Simulation summary

At the HSE06+D3 level, C₁₀H₇F₂N₃O [P-1, no. 2] (at a pressure of 0.5 GPa) shows a longest distance from N to its first shell of neighbours of 1.434 Å and a change in volume of -3.311 %.
At the r²SCAN level, Al4NP2Sb [Amm2] shows a longest distance from N to its first shell of neighbours of 2.176 Å.
At the r²SCAN level, ordered Hf₀.₅Zr₀.₅N [C2/m, no. 12] (under biaxial strain of -1% in the (001) plane) shows a longest distance from N to its first shell of neighbours of 2.330 Å and a strain normal to the (001) plane of 0.786 %.
According to r²SCAN, C13H11Br2N2Sb [Cm] (-1% biaxial strain in the (001) plane) has a longest distance from N to its first shell of neighbours of 1.354 Å.
At the r²SCAN level, ordered Ta₀.₂₅Nb₀.₇₅N [P2₁/m, no. 11] (at a pressure of 6 GPa) (remark: doubtful: the cell's symmetry or starting geometry may have kept it from a lower structure) shows a longest distance from N to its first shell of neighbours of 2.319 Å and a change in volume of -2.270 %.
According to rVV10, C28H15N5 [P-1] (at 1.5 GPa) has a longest distance from N to its first shell of neighbours of 1.169 Å and a change in volume of -8.300 %.
According to HSE, Ga₂B₃N₅ [Cm, no. 8] (under biaxial strain of -1.5% in the (010) plane) has a longest distance from N to its first shell of neighbours of 1.673 Å and a strain normal to the (010) plane of 0.654 %.
According to r²SCAN+D3(BJ), C₁₀H₁₂Cl₂AgN₄O₂ [P-1, no. 2] (at a pressure of 1.5 GPa) has a longest distance from N to its first shell of neighbours of 1.337 Å and a change in volume of -7.700 %.
At the r²SCAN level, Ti₅W₃CN₃ [Imm2, no. 44] (at a pressure of 4 GPa) shows a longest distance from N to its first shell of neighbours of 2.131 Å and a change in volume of -1.497 %.
At the HSE06+D3 level, C₁₀H₄N₂S₂ [P-1, no. 2] (under biaxial strain of -1% in the (010) plane) shows a longest distance from N to its first shell of neighbours of 1.158 Å.
According to r²SCAN, Ti₂MoN₃ [Immm, no. 71] (at a pressure of 6 GPa) has a longest distance from N to its first shell of neighbours of 2.188 Å and a change in volume of -1.830 %.
According to r²SCAN+D3(BJ), thiourea (CH₄N₂S) [Pnma, no. 62] (at a pressure of 4.5 GPa) has a longest distance from N to its first shell of neighbours of 1.020 Å and a change in volume of -18.06 %.
At the r²SCAN level, ordered Zr₀.₂₅Ti₁.₇₅N [Amm2, no. 38] (under uniaxial strain of +1.6% in the [100] direction) shows a longest distance from N to its first shell of neighbours of 2.220 Å and a mean transverse strain of -0.348 %.
At the r²SCAN+D3(BJ) level, C₆H₁₁NO₅ [P1, no. 1] shows a longest distance from N to its first shell of neighbours of 1.051 Å.
According to HSE06+D3, CBrN [Pmmn, no. 59] has a longest distance from N to its first shell of neighbours of 1.157 Å.
At the r²SCAN+D3(BJ) level, C₆H₆BrN [P2₁/m, no. 11] (at a pressure of 3 GPa) shows a longest distance from N to its first shell of neighbours of 1.334 Å and a change in volume of -15.04 %.
At the GGA-PBEsol level, orthorhombic BeSiN₂ [Pna2₁, no. 33] (under uniaxial strain of -0.8% in the [010] direction) shows a longest distance from N to its first shell of neighbours of 1.776 Å and a mean transverse strain of 0.140 %.
According to r²SCAN, Ga₂BN₃ [Imm2, no. 44] (at a pressure of 2.5 GPa) has a longest distance from N to its first shell of neighbours of 1.934 Å and a change in volume of -1.033 %.
According to r²SCAN+D3(BJ), C2CuN2Se2 [C2/m] (at 0.5 GPa) has a longest distance from N to its first shell of neighbours of 1.161 Å and a change in volume of -2.234 %.
At the GGA-PBEsol level, CrWN2 [Cm] (-2.25% biaxial strain in the (001) plane) shows a longest distance from N to its first shell of neighbours of 2.111 Å and a strain normal to the (001) plane of 1.490 %.
At the r²SCAN level, InGa₂Sc₃N₆ [Amm2, no. 38] (under biaxial strain of +1% in the (001) plane) shows a longest distance from N to its first shell of neighbours of 2.309 Å and a strain normal to the (001) plane of -1.041 %.
According to r²SCAN, LaHfNO₂ [Pmma, no. 51] has a longest distance from N to its first shell of neighbours of 2.048 Å.
At the HSE06+D3 level, C₃H₃BrN₂O₃ [P2₁/m, no. 11] (under biaxial strain of -0.5% in the (001) plane) shows a longest distance from N to its first shell of neighbours of 1.378 Å and a strain normal to the (001) plane of 0.246 %.
At the r²SCAN+D3(BJ) level, C₁₀H₆Tl₂F₄N₄ [C2/m, no. 12] (at a pressure of 4 GPa) shows a longest distance from N to its first shell of neighbours of 1.354 Å and a change in volume of -15.64 %.
According to HSE06+D3, C6H12N2O4 [P-1] (at 2 GPa) has a longest distance from N to its first shell of neighbours of 1.049 Å and a change in volume of -7.229 %.
At the HSE06+D3 level, C2N2 [Pbca] shows a longest distance from N to its first shell of neighbours of 1.153 Å.
At the r²SCAN level, Ti2NbN3 [Immm] shows a longest distance from N to its first shell of neighbours of 2.203 Å.
At the rVV10 level, C₅H₆N₂O₅ [P-1, no. 2] (at a pressure of 1 GPa) shows a longest distance from N to its first shell of neighbours of 1.045 Å and a change in volume of -5.495 %.
At the r²SCAN+D3(BJ) level, C₂N₂S [Pbca, no. 61] shows a longest distance from N to its first shell of neighbours of 1.157 Å.
At the r²SCAN level, Zr₃AlN [Cmcm, no. 63] (under biaxial strain of +0.8% in the (010) plane) shows a longest distance from N to its first shell of neighbours of 2.323 Å and a strain normal to the (010) plane of -0.645 %.
According to HSE, wurtzite-derived Mg₂PN₃ (under biaxial strain of -2.4% in the (100) plane) has a longest distance from N to its first shell of neighbours of 1.665 Å and a strain normal to the (100) plane of 1.786 %.
According to r²SCAN+D3(BJ), C₇H₃F₂N [P2₁/m, no. 11] (at a pressure of 1 GPa) has a longest distance from N to its first shell of neighbours of 1.156 Å and a change in volume of -6.819 %.